Simulation summary

* 4H-SiC, Rh_{i} center, 4H polytype, charge +1, spin 1, about C3v symmetry, nucleus: C with 4 Si at 1.88 to 1.90 Å, 5.0 Å from the atom with the most spin, mean of 6 alike: r2SCAN on HSE06 geometries (remark: the ground state is unsure; in a test radical the isotropic part was over 25% off the all-electron value) isotropic ¹³C hyperfine coupling a 3.76 MHz, axial ¹³C hyperfine coupling b (A∥ = a + 2b) 0.29 MHz